DFT results

At the r²SCAN+rVV10 level, NiAl(110) on Al-ended AlB2(10−14) (aluminium diboride structure) (remark: this method failed its lab check) shows an interface separation energy of 2.53 J m⁻², an interfacial work of adhesion (bounded above by 2γ of the metal) of 2.53 J m⁻² and a Young–Dupré contact angle of 75 degrees.
At the r²SCAN+rVV10 level, P63/mmc Ti3AlC2(0001) on I4/mmm OsAl2(001) (remark: this method failed a lab check: work of separation) shows a work of separation per unit area of 3.59 J m⁻².
At the r²SCAN+rVV10 level, P63/mmc Ti2AlC(0001) on P4/nmm ZrSiS(001) shows a work of separation per unit area of 3.00 J m⁻², a shortest film–substrate distance of 2.33 Å and a work function of Ti2AlC minus that of ZrSiS of -0.02 eV.
According to r²SCAN+rVV10, the PtO2 (110) [Pnnm]/MoS2 (0001) [P63/mmc] interface has a work of separation per unit area of 0.50 J m⁻², a shortest film–substrate distance of 2.59 Å and an interface dipole Δ of 1.62 eV.
According to r²SCAN+rVV10, Bi (0001) on BAs (110) (remark: this method failed its lab check) has an interface separation energy of 0.48 J m⁻² and an interfacial work of adhesion (bounded above by 2γ of the metal) of 0.48 J m⁻².
At the r²SCAN+rVV10 level, the BeTe (110) [F-43m]/Si3Ge (112) [P-4m2] [diamond structure (110)] interface shows a work of separation per unit interface area of 1.88 J m⁻², a shortest cross-interface distance d_min of 2.21 Å and an interface dipole Δ of -0.57 eV.
At the r²SCAN+rVV10 level, Fm-3m PbS(110) on I41/amd HfSiO4(100) shows a work of separation per unit area of 0.93 J m⁻², a shortest film–substrate distance of 2.29 Å and an interface dipole Δ of -0.98 eV.
According to r²SCAN+rVV10, the TaN (100) [Fm-3m]/PrH2 (110) [Fm-3m] interface has a work of separation per unit area of 1.63 J m⁻², a shortest film–substrate distance of 1.93 Å and a work function of TaN minus that of PrH2 of 1.23 eV.
At the r²SCAN+rVV10 level, the CrB (010) [Cmcm]/TbZn (110) [Pm-3m] interface shows a work of separation per unit area of 3.96 J m⁻², a shortest film–substrate distance of 2.29 Å and a work function of CrB minus that of TbZn of 0.63 eV.
At the r²SCAN+rVV10 level, the SrRuO3 (010) [Pnma]/GaAs (100) [F-43m] interface (remark: this method failed a lab check: work of separation) shows a work of separation per unit area of 1.96 J m⁻².
At the r²SCAN+rVV10 level, P63/mmc Al5C3N(0001) on Cmc21 BaZnF4(010) shows a work of separation per unit area of 0.60 J m⁻², a shortest film–substrate distance of 1.97 Å and an interface dipole Δ of 1.12 eV.
According to r²SCAN+rVV10, the CoAsS (120) [Pca21]/AlWO4 (20-1) [C2/m] interface has a work of separation per unit area of 0.61 J m⁻², a shortest film–substrate distance of 1.86 Å and an interface dipole Δ of -1.10 eV.
At the r²SCAN+rVV10 level, the AlP (110) [F-43m]/AgGaS2 (101) [I-42d] interface shows a work of separation per unit area of 0.89 J m⁻², a shortest film–substrate distance of 2.15 Å and an interface dipole Δ of -0.25 eV.
According to r²SCAN+rVV10, the PrPt2 (100) [Fd-3m]/KPrS2 (10-14) [R-3m] interface (remark: this method failed a lab check: work of separation) has a work of separation per unit area of 1.04 J m⁻².
According to r²SCAN+rVV10, Sb (0001) on zinc blende-structured SiC (110) (remark: this method failed its lab check) has an interface separation energy of 1.27 J m⁻², an interfacial work of adhesion (bounded above by 2γ of the metal) of 0.60 J m⁻² and a Young–Dupré contact angle of 0 degrees.
According to r²SCAN+rVV10, the PbSe (100) [Fm-3m]/BaTiO3 (100) [Amm2] interface has a work of separation per unit area of 0.60 J m⁻², a shortest film–substrate distance of 2.56 Å and an interface dipole Δ of -0.12 eV.